Computed values

A V$_{In}$-Zn$_{In}$ pair in bixbyite In$_{2}$O$_{3}$ (space group Ia$\bar{3}$, No. 206) (charge -1, spin 1/2, on the In site with 6 O at a mean 2.18 Å and the In site with 6 O at a mean 2.19 Å, about C1 symmetry, nucleus: In with 6 O at 2.11 to 2.47 Å, 2.47 Å from the atom with the most spin) was studied in HSE06 (remark: the isotropic part lacks core polarization), where its isotropic ¹¹⁵In hyperfine coupling a equals -34.3 MHz and its axial ¹¹⁵In hyperfine coupling b (A∥ = a + 2b) equals 0.36 MHz.